r2SCAN predicts that MnNiRhPt [Pmmm, no. 47] has a partial DOS of Mn 3d states at E_F per eV and Mn atom of 0.34, a partial DOS of Ni 3d states at E_F per eV and Ni atom of 0.87, a partial DOS of Rh 4d states at E_F per eV and Rh atom of 0.76 and a partial DOS of Pt 5d states at E_F per eV and Pt atom of 0.36.
r2SCAN gives Sr3CaMg2 [P4/mmm, no. 123] a partial DOS of Sr 4d states at E_F per eV and Sr atom of 1.16 and a partial DOS of Ca 3d states at E_F per eV and Ca atom of 0.70.